With GW (G₀W₀@PBE), we obtain for zinc oxide (#194) a computed bandgap energy of 1.91 eV. In the lab, ZnO (phase not stated) shows a band gap of 3.37 eV (bulk literature value).

Calculations on Al2AsSb (R3m) (+1% biaxial strain in the (11-20) plane) with PBE yield a strain perpendicular to the (11-20) plane of -0.554 %.

Calculations on SrGe2Si2 (#164) with MACE-MPA-0 (machine-learned potential) yield a V/N of 22.9 Å³ per atom.

Calculations on Mg3MnO4 (C2/m) (+1.5% uniaxial strain along [001], other dimensions held) with PET-OMat-S (machine-learned potential) yield an elastic strain energy of 2.014 meV per atom and a uniaxial stress σ (positive in tension) of 4.184 GPa.

With PBEsol, we obtain for Ru3Pt (#187) ((0001) plane strained biaxially by -1.5%) a V/N of 13.5 Å³ per atom.

Calculations on Cd2Zn5S6Se (#160) with Stillinger-Weber (force field) yield a bulk modulus of 82 GPa.

With PBEsol, we obtain for Zn4GeSiO8 (#156) a computed bandgap energy of 1.88 eV.

With MS2, we obtain for a two-dimensional crystal of zirconium ditelluride (uniaxial strain εxx = -0.5%, x ∥ shortest lattice vector) a computed bandgap energy of 0.00 eV.